DFT results

| compound | space group | method | conduction-band effective mass [m0] |
|---|---|---|---|
| BaAl2S4 | I422 | r2SCAN | 0.64 |
| Li2HgSiTe4 | I-42m | HISS | 0.16 |